Relaxed structures from a DFT study of Cr on Mo's site at the 1/2⟨111⟩ 71° mixed dislocation in Mo (Im-3m)

They can include metastable forms and reference structures, such as a clean host or a free molecule. Learned potentials proposed many of the starting structures, and made any amorphous part.

The defect in the dipole's cell (CrMo608), relaxed in PBEsol with the first 420 atoms held:
609
Lattice="37.2058 0 -0.4518 1.2365 31.0146 0.4354 0 0 8.1315" pbc="T T T"
Mo 25.064 1.937 -0.149
Mo 32.927 1.933 -0.083
Mo 28.993 4.07 -0.117
Mo 36.82 4.25 -0.085
Mo 21.181 4.267 -0.144
Mo 25.13 6.333 -0.12
Mo 32.86 6.316 -0.112
Mo 17.371 6.608 -0.111
Mo 28.992 8.49 -0.117
Mo 36.648 8.634 -0.127
Mo 21.357 8.67 -0.1
Mo 32.789 10.741 -0.128
Mo 25.204 10.775 -0.101
Mo 21.506 13.174 -0.055
Mo 13.905 9.036 0.001
Mo 17.725 11.089 -0.047
Mo 14.124 13.567 0.037
Mo 17.855 15.637 0.018
Mo 10.41 11.468 0.111
Mo 10.399 15.875 0.106
Mo 6.924 9.01 0.228
Mo 6.688 13.537 0.182
Mo 22.271 30.952 0.219
Mo 3.434 6.584 0.337
Mo 3.089 11.046 0.273
Mo 3.693 2.279 0.429
Mo 7.634 4.643 0.438
Mo 38.205 30.953 0.424
Mo 7.77 0.3 0.521
Mo 15.705 0.194 0.643
Mo 11.747 2.535 0.604
Mo 19.779 2.158 0.719
Mo 15.888 4.507 0.737
Mo 11.963 6.821 0.708
Mo 27.685 1.873 0.775
Mo 35.569 2.031 0.842
Mo 31.592 4.093 0.797
Mo 23.794 4.17 0.767
Mo 27.705 6.286 0.785
Mo 35.445 6.386 0.794
Mo 19.969 6.503 0.786
Mo 31.546 8.502 0.784
Mo 23.896 8.584 0.795
Mo 16.336 8.886 0.841
Mo 27.727 10.72 0.792
Mo 35.31 10.815 0.764
Mo 20.198 10.967 0.831
Mo 23.987 13.062 0.827
Mo 16.582 13.432 0.902
Mo 20.321 15.509 0.894
Mo 5.072 28.987 0.946
Mo 9.275 9.206 1.041
Mo 12.848 11.391 0.952
Mo 9.16 13.642 1.036
Mo 12.898 15.846 0.98
Mo 16.654 17.957 0.961
Mo 9.136 18.08 1.014
Mo 20.443 20.052 0.958
Mo 5.331 20.204 1.024
Mo 12.914 20.298 0.997
Mo 16.745 22.435 0.993
Mo 9.094 22.517 1.004
Mo 20.672 24.516 1.003
Mo 5.196 24.632 0.994
Mo 12.935 24.733 1.003
Mo 16.847 26.849 1.021
Mo 9.049 26.926 0.991
Mo 12.955 29.146 1.013
Mo 5.542 11.198 1.137
Mo 5.418 15.718 1.07
Mo 20.862 28.861 1.069
Mo 24.936 30.825 1.146
Mo 6.079 6.699 1.244
Mo 1.978 8.735 1.219
Mo 1.771 13.242 1.159
Mo 2.253 4.361 1.279
Mo 2.436 0.066 1.365
Mo 6.379 2.417 1.367
Mo 10.411 0.344 1.469
Mo 10.405 4.759 1.465
Mo 18.37 0.067 1.57
Mo 22.428 2.039 1.639
Mo 14.434 2.425 1.569
Mo 30.302 1.872 1.702
Mo 26.396 4.1 1.68
Mo 34.199 4.157 1.712
Mo 18.549 4.379 1.656
Mo 30.28 6.28 1.691
Mo 22.553 6.41 1.687
Mo 14.726 6.717 1.691
Mo 26.442 8.519 1.693
Mo 34.1 8.553 1.686
Mo 18.83 8.77 1.719
Mo 30.258 10.707 1.687
Mo 22.694 10.862 1.719
Mo 15.277 11.234 1.798
Mo 19.039 13.299 1.776
Mo 19.135 17.845 1.843
Mo 11.562 9.219 1.891
Mo 11.65 13.653 1.893
Mo 7.902 15.827 1.942
Mo 15.384 15.757 1.855
Mo 11.649 18.09 1.903
Mo 15.437 20.244 1.889
Mo 7.852 20.278 1.916
Mo 19.283 22.349 1.888
Mo 11.648 22.529 1.905
Mo 7.78 24.703 1.9
Mo 15.511 24.686 1.909
Mo 3.821 26.769 1.873
Mo 19.46 26.752 1.932
Mo 11.648 26.949 1.905
Mo 7.714 29.086 1.871
Mo 15.577 29.082 1.937
Mo 7.973 11.368 1.982
Mo 4.231 13.387 2.03
Mo 0.83 6.478 2.149
Mo 4.482 8.855 2.097
Mo 0.609 10.919 2.105
Mo 1.02 2.149 2.216
Mo 4.919 4.491 2.198
Mo 8.834 6.815 2.218
Mo 5.109 0.192 2.293
Mo 9.07 2.532 2.331
Mo 13.05 0.301 2.416
Mo 17.114 2.289 2.507
Mo 13.177 4.653 2.495
Mo 25.064 1.937 2.562
Mo 32.927 1.933 2.628
Mo 28.993 4.07 2.593
Mo 36.82 4.25 2.625
Mo 21.181 4.267 2.567
Mo 25.13 6.333 2.59
Mo 32.86 6.316 2.599
Mo 17.371 6.608 2.6
Mo 28.992 8.49 2.594
Mo 36.648 8.634 2.584
Mo 21.357 8.67 2.61
Mo 32.789 10.741 2.583
Mo 25.204 10.775 2.61
Mo 13.905 9.036 2.712
Mo 17.725 11.089 2.663
Mo 21.506 13.174 2.656
Mo 14.124 13.567 2.748
Mo 17.855 15.637 2.729
Mo 2.414 28.87 2.735
Mo 10.41 11.467 2.822
Mo 10.399 15.875 2.816
Mo 6.629 18.014 2.839
Mo 14.158 18.044 2.789
Mo 17.947 20.157 2.78
Mo 10.383 20.311 2.812
Mo 6.541 22.465 2.813
Mo 14.199 22.5 2.805
Mo 18.088 24.609 2.811
Mo 10.36 24.739 2.807
Mo 6.441 26.862 2.786
Mo 14.244 26.919 2.819
Mo 10.339 29.147 2.796
Mo 6.924 9.01 2.939
Mo 6.688 13.537 2.893
Mo 18.212 28.98 2.86
Mo 22.271 30.952 2.93
Mo 3.434 6.584 3.047
Mo 3.089 11.046 2.983
Mo 3.693 2.279 3.139
Mo 7.634 4.643 3.148
Mo 38.205 30.953 3.135
Mo 7.77 0.3 3.232
Mo 11.747 2.535 3.315
Mo 15.705 0.194 3.353
Mo 19.779 2.158 3.43
Mo 15.888 4.507 3.448
Mo 11.963 6.821 3.419
Mo 27.685 1.873 3.485
Mo 31.592 4.093 3.508
Mo 23.794 4.17 3.477
Mo 27.705 6.286 3.495
Mo 35.445 6.386 3.505
Mo 19.969 6.503 3.497
Mo 31.546 8.502 3.495
Mo 23.896 8.584 3.505
Mo 27.727 10.72 3.502
Mo 35.31 10.815 3.475
Mo 20.198 10.967 3.542
Mo 23.987 13.062 3.537
Mo 35.569 2.031 3.553
Mo 16.336 8.886 3.552
Mo 16.582 13.432 3.612
Mo 20.321 15.509 3.605
Mo 12.848 11.391 3.662
Mo 9.16 13.642 3.746
Mo 12.898 15.846 3.691
Mo 16.654 17.957 3.672
Mo 9.136 18.08 3.725
Mo 20.443 20.052 3.668
Mo 5.331 20.204 3.735
Mo 12.914 20.298 3.707
Mo 16.745 22.435 3.704
Mo 9.094 22.517 3.714
Mo 20.672 24.516 3.713
Mo 5.196 24.632 3.704
Mo 12.935 24.733 3.714
Mo 16.847 26.849 3.732
Mo 9.049 26.926 3.701
Mo 5.072 28.987 3.657
Mo 12.955 29.146 3.724
Mo 9.274 9.205 3.752
Mo 5.542 11.198 3.848
Mo 5.418 15.718 3.78
Mo 20.862 28.861 3.78
Mo 1.978 8.735 3.929
Mo 1.771 13.242 3.869
Mo 24.936 30.825 3.857
Mo 2.253 4.361 3.99
Mo 6.079 6.699 3.954
Mo 2.436 0.066 4.075
Mo 6.379 2.417 4.078
Mo 10.411 0.344 4.179
Mo 10.405 4.759 4.176
Mo 18.37 0.067 4.28
Mo 22.428 2.039 4.349
Mo 14.434 2.425 4.279
Mo 30.302 1.872 4.413
Mo 26.396 4.1 4.39
Mo 34.199 4.157 4.423
Mo 18.549 4.379 4.367
Mo 30.28 6.28 4.402
Mo 22.553 6.41 4.398
Mo 14.726 6.717 4.402
Mo 26.442 8.519 4.404
Mo 34.1 8.553 4.396
Mo 18.83 8.77 4.429
Mo 30.258 10.707 4.397
Mo 22.694 10.862 4.429
Mo 15.277 11.234 4.509
Mo 19.039 13.299 4.487
Mo 11.562 9.219 4.602
Mo 11.65 13.653 4.603
Mo 15.384 15.757 4.565
Mo 19.135 17.845 4.553
Mo 11.649 18.09 4.613
Mo 15.437 20.244 4.6
Mo 7.852 20.278 4.627
Mo 19.283 22.349 4.599
Mo 11.648 22.529 4.616
Mo 7.78 24.703 4.61
Mo 15.511 24.686 4.619
Mo 3.821 26.769 4.584
Mo 19.46 26.752 4.642
Mo 11.648 26.949 4.616
Mo 7.714 29.086 4.581
Mo 15.577 29.082 4.647
Mo 7.973 11.368 4.693
Mo 4.231 13.387 4.741
Mo 7.902 15.827 4.653
Mo 4.482 8.855 4.808
Mo 0.609 10.919 4.816
Mo 1.02 2.149 4.926
Mo 4.919 4.491 4.909
Mo 0.83 6.478 4.86
Mo 8.834 6.815 4.928
Mo 5.109 0.192 5.004
Mo 9.07 2.532 5.041
Mo 13.05 0.301 5.126
Mo 17.114 2.289 5.218
Mo 13.177 4.653 5.205
Mo 25.064 1.937 5.272
Mo 32.927 1.933 5.338
Mo 28.993 4.07 5.304
Mo 36.82 4.25 5.336
Mo 21.181 4.267 5.277
Mo 25.13 6.333 5.301
Mo 32.86 6.316 5.309
Mo 17.371 6.608 5.31
Mo 28.992 8.49 5.304
Mo 36.648 8.634 5.294
Mo 21.357 8.67 5.321
Mo 32.788 10.741 5.293
Mo 25.204 10.775 5.32
Mo 13.905 9.036 5.422
Mo 17.725 11.089 5.374
Mo 21.506 13.174 5.366
Mo 17.855 15.637 5.439
Mo 2.414 28.87 5.445
Mo 10.41 11.467 5.532
Mo 14.124 13.567 5.459
Mo 10.399 15.875 5.527
Mo 14.158 18.044 5.5
Mo 17.947 20.157 5.49
Mo 10.383 20.311 5.522
Mo 6.541 22.465 5.524
Mo 14.199 22.5 5.516
Mo 18.088 24.609 5.522
Mo 10.36 24.739 5.518
Mo 6.441 26.862 5.497
Mo 14.244 26.919 5.529
Mo 10.339 29.147 5.507
Mo 6.924 9.01 5.649
Mo 6.688 13.537 5.603
Mo 6.629 18.014 5.55
Mo 18.212 28.98 5.57
Mo 22.271 30.952 5.64
Mo 3.089 11.046 5.694
Mo 3.693 2.279 5.85
Mo 3.434 6.584 5.758
Mo 38.205 30.953 5.845
Mo 7.77 0.3 5.942
Mo 7.634 4.642 5.859
Mo 11.747 2.535 6.025
Mo 15.705 0.194 6.064
Mo 19.779 2.158 6.14
Mo 11.963 6.821 6.129
Mo 27.685 1.873 6.196
Mo 31.592 4.093 6.218
Mo 23.794 4.17 6.188
Mo 15.888 4.507 6.158
Mo 27.705 6.286 6.206
Mo 35.445 6.386 6.215
Mo 19.969 6.503 6.207
Mo 31.546 8.502 6.205
Mo 23.896 8.584 6.216
Mo 27.727 10.72 6.213
Mo 35.31 10.815 6.185
Mo 23.987 13.062 6.248
Mo 35.569 2.031 6.263
Mo 16.336 8.886 6.262
Mo 20.198 10.967 6.252
Mo 16.582 13.432 6.323
Mo 20.321 15.509 6.315
Mo 12.848 11.39 6.373
Mo 12.898 15.846 6.401
Mo 16.654 17.957 6.382
Mo 9.136 18.08 6.435
Mo 20.443 20.052 6.379
Mo 5.331 20.204 6.445
Mo 12.914 20.298 6.418
Mo 16.745 22.435 6.415
Mo 9.094 22.517 6.425
Mo 20.672 24.516 6.424
Mo 5.196 24.632 6.415
Mo 12.935 24.733 6.424
Mo 16.847 26.849 6.442
Mo 9.049 26.926 6.412
Mo 5.072 28.987 6.367
Mo 12.955 29.146 6.434
Mo 9.274 9.206 6.463
Mo 9.16 13.642 6.457
Mo 5.418 15.718 6.491
Mo 20.862 28.861 6.49
Mo 1.978 8.735 6.64
Mo 5.542 11.198 6.558
Mo 1.771 13.242 6.58
Mo 24.936 30.826 6.567
Mo 2.253 4.361 6.7
Mo 6.079 6.699 6.665
Mo 2.436 0.066 6.786
Mo 6.379 2.417 6.789
Mo 10.411 0.344 6.89
Mo 10.405 4.758 6.887
Mo 18.37 0.067 6.991
Mo 14.434 2.425 6.99
Mo 30.302 1.872 7.124
Mo 22.428 2.039 7.06
Mo 26.396 4.1 7.101
Mo 34.199 4.157 7.134
Mo 18.549 4.379 7.078
Mo 30.28 6.28 7.113
Mo 22.553 6.41 7.109
Mo 14.726 6.717 7.113
Mo 26.442 8.519 7.115
Mo 34.1 8.553 7.107
Mo 18.83 8.77 7.14
Mo 30.258 10.707 7.108
Mo 22.694 10.862 7.14
Mo 15.277 11.234 7.22
Mo 19.039 13.299 7.198
Mo 11.562 9.219 7.313
Mo 11.65 13.653 7.314
Mo 15.384 15.757 7.276
Mo 19.135 17.845 7.264
Mo 11.649 18.09 7.324
Mo 15.437 20.244 7.311
Mo 7.852 20.278 7.338
Mo 19.283 22.349 7.31
Mo 11.648 22.529 7.327
Mo 7.78 24.703 7.321
Mo 15.511 24.686 7.33
Mo 3.821 26.769 7.295
Mo 11.648 26.949 7.327
Mo 7.714 29.086 7.292
Mo 7.973 11.368 7.404
Mo 7.902 15.827 7.364
Mo 19.46 26.752 7.353
Mo 15.577 29.082 7.358
Mo 4.482 8.855 7.519
Mo 0.609 10.919 7.527
Mo 4.231 13.387 7.452
Mo 1.02 2.149 7.637
Mo 4.919 4.491 7.62
Mo 0.83 6.478 7.571
Mo 8.834 6.815 7.639
Mo 5.109 0.192 7.715
Mo 13.05 0.301 7.837
Mo 9.07 2.532 7.752
Mo 17.114 2.289 7.929
Mo 13.177 4.653 7.916
Mo 14.158 18.044 8.211
Mo 17.947 20.157 8.201
Mo 10.383 20.311 8.233
Mo 6.541 22.465 8.235
Mo 14.199 22.5 8.227
Mo 18.088 24.609 8.233
Mo 10.36 24.739 8.229
Mo 6.441 26.862 8.208
Mo 14.244 26.919 8.24
Mo 2.414 28.87 8.156
Mo 10.339 29.147 8.218
Mo 6.629 18.014 8.261
Mo 18.212 28.98 8.281
Mo 36.503 13.111 -0.17
Mo 32.738 15.191 -0.153
Mo 28.991 12.931 -0.114
Mo 25.26 15.27 -0.065
Mo 28.996 17.374 -0.099
Mo 21.607 17.724 0.013
Mo 25.382 19.801 -0.006
Mo 21.817 22.249 0.07
Mo 25.909 24.302 0.093
Mo 22.091 26.64 0.132
Mo 2.95 15.582 0.201
Mo 26.205 28.597 0.217
Mo 30.223 26.246 0.318
Mo 30.231 30.672 0.318
Mo 34.25 28.589 0.417
Mo 34.537 24.312 0.543
Mo 35.223 15.299 0.72
Mo 35.096 19.822 0.654
Cr 31.408 21.701 0.744
Mo 31.504 12.939 0.775
Mo 27.743 15.179 0.809
Mo 31.483 17.377 0.755
Mo 27.815 19.651 0.841
Mo 24.067 17.596 0.889
Mo 24.322 22.137 0.949
Mo 1.45 22.286 1.023
Mo 24.748 26.515 1.05
Mo 1.176 26.655 0.961
Mo 1.664 17.778 1.083
Mo 28.635 24.21 1.07
Mo 28.892 28.482 1.181
Mo 32.979 26.349 1.342
Mo 32.87 30.713 1.266
Mo 36.942 28.735 1.359
Mo 37.55 19.976 1.517
Mo 33.657 22.014 1.536
Mo 37.196 24.433 1.452
Mo 37.691 15.438 1.589
Mo 33.955 17.478 1.607
Mo 26.483 12.978 1.711
Mo 34.011 13.004 1.66
Mo 30.241 15.146 1.685
Mo 30.25 19.569 1.674
Mo 22.788 15.386 1.771
Mo 26.525 17.465 1.754
Mo 22.924 19.935 1.838
Mo 26.769 21.996 1.792
Mo 3.991 22.385 1.916
Mo 23.269 24.41 1.899
Mo 4.138 17.909 1.959
Mo 27.451 26.373 2.001
Mo 23.525 28.732 1.992
Mo 27.591 30.718 2.083
Mo 31.751 24.143 2.25
Mo 31.565 28.477 2.163
Mo 35.528 30.821 2.204
Mo 35.707 26.519 2.299
Mo 36.137 22.165 2.398
Mo 36.503 13.11 2.541
Mo 36.411 17.632 2.47
Mo 32.676 19.641 2.515
Mo 28.991 12.931 2.597
Mo 32.738 15.191 2.557
Mo 25.259 15.268 2.646
Mo 28.996 17.373 2.61
Mo 29.13 21.822 2.586
Mo 21.607 17.723 2.724
Mo 25.379 19.797 2.704
Mo 2.824 20.102 2.846
Mo 21.816 22.249 2.781
Mo 25.906 24.305 2.808
Mo 2.6 24.541 2.803
Mo 22.091 26.64 2.843
Mo 2.95 15.581 2.911
Mo 26.206 28.596 2.929
Mo 30.224 26.252 3.027
Mo 30.231 30.672 3.029
Mo 34.25 28.588 3.128
Mo 34.542 24.31 3.251
Mo 35.223 15.299 3.43
Mo 35.098 19.821 3.36
Mo 31.391 21.786 3.432
Mo 31.504 12.938 3.485
Mo 27.743 15.18 3.52
Mo 31.482 17.376 3.465
Mo 24.067 17.595 3.6
Mo 27.811 19.645 3.551
Mo 24.318 22.137 3.662
Mo 1.449 22.285 3.732
Mo 1.176 26.655 3.671
Mo 1.665 17.777 3.793
Mo 28.661 24.196 3.778
Mo 24.748 26.515 3.761
Mo 28.892 28.481 3.893
Mo 32.869 30.714 3.976
Mo 32.982 26.351 4.051
Mo 36.942 28.735 4.07
Mo 37.55 19.975 4.227
Mo 37.196 24.433 4.162
Mo 37.691 15.438 4.3
Mo 33.955 17.477 4.319
Mo 33.718 21.998 4.274
Mo 26.483 12.978 4.421
Mo 34.011 13.005 4.371
Mo 30.241 15.147 4.396
Mo 30.242 19.557 4.39
Mo 22.788 15.386 4.482
Mo 26.525 17.466 4.467
Mo 22.925 19.935 4.549
Mo 26.763 21.995 4.502
Mo 3.991 22.385 4.626
Mo 23.269 24.41 4.611
Mo 4.138 17.909 4.67
Mo 27.457 26.368 4.711
Mo 23.526 28.732 4.702
Mo 27.591 30.718 4.793
Mo 31.566 28.477 4.875
Mo 35.528 30.821 4.915
Mo 31.781 24.178 4.983
Mo 35.707 26.519 5.009
Mo 36.152 22.162 5.115
Mo 36.412 17.631 5.18
Mo 32.675 19.642 5.23
Mo 28.99 12.932 5.307
Mo 36.503 13.11 5.251
Mo 32.739 15.191 5.267
Mo 28.994 17.373 5.321
Mo 29.113 21.813 5.314
Mo 25.259 15.268 5.357
Mo 21.606 17.724 5.434
Mo 25.381 19.799 5.417
Mo 21.817 22.249 5.492
Mo 25.91 24.302 5.518
Mo 2.601 24.541 5.513
Mo 2.95 15.581 5.621
Mo 2.824 20.102 5.556
Mo 22.091 26.64 5.553
Mo 26.205 28.597 5.639
Mo 30.229 26.248 5.742
Mo 30.231 30.672 5.74
Mo 34.25 28.588 5.839
Mo 34.543 24.311 5.966
Mo 35.223 15.3 6.142
Mo 35.1 19.815 6.075
Mo 31.503 12.939 6.196
Mo 27.743 15.179 6.231
Mo 31.483 17.378 6.178
Mo 31.386 21.792 6.192
Mo 24.067 17.595 6.311
Mo 27.814 19.654 6.27
Mo 24.328 22.139 6.375
Mo 1.452 22.286 6.443
Mo 1.176 26.655 6.381
Mo 1.664 17.778 6.503
Mo 28.664 24.197 6.486
Mo 24.749 26.515 6.471
Mo 28.893 28.482 6.602
Mo 32.87 30.713 6.687
Mo 32.983 26.349 6.769
Mo 36.942 28.736 6.78
Mo 37.551 19.974 6.939
Mo 37.197 24.434 6.874
Mo 37.691 15.437 7.01
Mo 33.955 17.479 7.03
Mo 33.71 21.996 6.996
Mo 26.483 12.978 7.132
Mo 34.011 13.004 7.081
Mo 30.241 15.147 7.106
Mo 30.242 19.558 7.108
Mo 22.788 15.386 7.193
Mo 26.525 17.466 7.177
Mo 26.797 22.002 7.227
Mo 22.926 19.936 7.259
Mo 3.991 22.385 7.337
Mo 23.27 24.41 7.321
Mo 4.138 17.909 7.38
Mo 27.455 26.372 7.419
Mo 23.525 28.732 7.412
Mo 27.592 30.717 7.503
Mo 31.566 28.474 7.586
Mo 35.528 30.821 7.625
Mo 31.748 24.111 7.744
Mo 35.709 26.52 7.72
Mo 36.15 22.163 7.826
Mo 36.411 17.631 7.892
Mo 32.667 19.659 7.948
Mo 29.201 21.855 8.064
Mo 2.601 24.541 8.224
Mo 2.825 20.102 8.267
